Task: estimate the r2SCAN result for AlGa3Pd2Pt2Zr4 [Imm2].
Answer: calculated bandgap 0.00 eV

Task: estimate the WC result for the Hf-Ti-Cr-Ir compound HfTiCrIr [I4/mmm].
Answer: calculated bandgap 0.00 eV

Q: What does LAK give for ZnTe (zinc telluride)?
A: The calculated bandgap is 2.05 eV.
Experimentally, ZnTe (F-43m) has a band gap of 2.26 eV (cubic, 300 K).

Q: What does BEEF-vdW give for Mo2Co3Si4 (molybdenum cobalt silicide) [Imm2]?
A: The calculated bandgap is 0.00 eV.

Task: estimate the PBEsol result for the (010) surface of BaPtAuBiSb [P21/m] (9.6 Å film).
Answer: calculated bandgap 0.00 eV

Q: What does HSE06+D3 give for a two-dimensional crystal of CdBr2 (cadmium bromide) [R-3m] (2 monolayers)?
A: The calculated bandgap is 4.32 eV.

Task: estimate the HSE06 result for the (100) facet of Sr-Pt-Ga compound SrPtGa3 [I4mm] (d_slab = 10.9 Å).
Answer: calculated bandgap 0.00 eV

Task: estimate the PBEsol result for a (001) slab of TaMoB (tantalum molybdenum boride) (≈8-Å-thick layer with the outermost Mo substituted by Re, indices in the ordered crystal's lattice basis).
Answer: calculated bandgap 0.00 eV